First-principles data

In-Ga-Zn oxide (amorphous, 2:1:2 metal atomic ratio), O atom (neighbours In at 2.12 Å (which has 5 O), In at 2.16 Å (6 O), In at 2.21 Å (6 O), In at 2.25 Å (7 O)), undefected host, quenched structure no. 1, broadening width 1 eV, energies corrected to reproduce the experimental peak in ZnO
functional: r2SCAN with a full core hole
remark: not checked against measurements; a learned potential made the glass
absolute height of the 1st of 3 peaks in the oxygen K-edge absorption spectrum: 1.33 Mb
maximum cross-section σ_max of O K-edge absorption peak 2 of 3: 0.71 Mb
O K-edge XANES peak cross-section (peak 3 of 3): 0.44 Mb